Calculated properties

## Ge2SeTe in Pmc2_1, two-dimensional (2D) nanosheet, 1 layer
HSE12 results
theoretical smallest valence-to-conduction band gap at the same k-point: 1.432 eV

## AgBi3O4Br2 in Amm2, (110) surface, 7.8 Å film
HSE12 results
theoretical smallest valence-to-conduction band gap at the same k-point: 3.231 eV

## Bi2S2Se in R-3m, two-dimensional (2D) nanosheet, 1 layer
N12-SX results
theoretical smallest valence-to-conduction band gap at the same k-point: 2.250 eV

## Ca2RuH6 in Fm-3m
r²SCAN+D3(BJ)-ATM results
theoretical smallest valence-to-conduction band gap at the same k-point: 2.856 eV

## Mg2HgZn2Te5 in Imm2
HISS results
theoretical smallest valence-to-conduction band gap at the same k-point: 2.103 eV
orientationally averaged effective hole mass (harmonic average): 0.389 mₑ

## LiLuS2 in I4_1/amd, (101) surface, 9.5 Å film
WC results
theoretical smallest valence-to-conduction band gap at the same k-point: 2.538 eV

## CaBi2F8 in I4/mmm
HSE06 results
theoretical smallest valence-to-conduction band gap at the same k-point: 5.309 eV
orientationally averaged effective hole mass (harmonic average): 3.165 mₑ

## MgCd2Zn2S5 in Cm, (010) surface, 7.9 Å film
HISS+SOC results
theoretical smallest valence-to-conduction band gap at the same k-point: 3.768 eV

## SrCaSi in F-43m, (110) surface, 5.2 Å film
HSE06 results
theoretical smallest valence-to-conduction band gap at the same k-point: 0.928 eV

## BaSn5Te6 in C2/m, (010) surface, 20.4 Å film
HSE06 results
theoretical smallest valence-to-conduction band gap at the same k-point: 0.783 eV

## InAl3As3Sb in P3m1, (11-20) surface, 8.3 Å film
LDA results
theoretical smallest valence-to-conduction band gap at the same k-point: 1.474 eV

## ScBi2S4Cl in C2/m, (010) surface, 3.9 Å film
HSE06 results
theoretical smallest valence-to-conduction band gap at the same k-point: 3.325 eV

## Cs4KH5, (11-20) thin film, about 9 Å thick (on the ordered crystal's own axes), with Li for the outermost Cs
HSEsol results
theoretical smallest valence-to-conduction band gap at the same k-point: 3.865 eV

## K2PdS2 in Immm, (100) surface, 10.8 Å film
HSE06 results
theoretical smallest valence-to-conduction band gap at the same k-point: 1.390 eV

## InAlSe2 in Cc, (010) surface, 4.3 Å film
HSE06 results
theoretical smallest valence-to-conduction band gap at the same k-point: 2.256 eV

## As5P in Aem2, sheet, 1 layer
r²SCAN+D3(BJ) results
theoretical smallest valence-to-conduction band gap at the same k-point: 0.678 eV

## B2O3-II, (010) surface, 9.2 Å film
HSE06 results
theoretical smallest valence-to-conduction band gap at the same k-point: 8.489 eV

## Li5CuO4 in P-1, (100) surface, 13.2 Å film
HSE06 results
theoretical smallest valence-to-conduction band gap at the same k-point: 2.822 eV

## Y2Cu2GeSn in P3m1, (11-20) surface, 4.4 Å film
HSE06 results
theoretical smallest valence-to-conduction band gap at the same k-point: 0.340 eV

## Cu2CdSiS2Se2 in Fmm2, (110) surface, 11.1 Å film
r²SCAN results
theoretical smallest valence-to-conduction band gap at the same k-point: 0.869 eV

## Cs2TiF4Cl2 in C2/m, (010) surface, 3.4 Å film
LDA results
theoretical smallest valence-to-conduction band gap at the same k-point: 3.206 eV

## CsTlCu2Cl4 in I222, (100) surface, 14.7 Å film
r²SCAN results
theoretical smallest valence-to-conduction band gap at the same k-point: 2.970 eV

## ZnO in I4/m, (100) surface, 8.2 Å film
HSE06 results
theoretical smallest valence-to-conduction band gap at the same k-point: 3.132 eV
lab value: bulk ZnO (P63mc): band gap = 3.37 eV (300 K)

## Sr2CdO3 in P-3m1
sX-LDA results
theoretical smallest valence-to-conduction band gap at the same k-point: 3.650 eV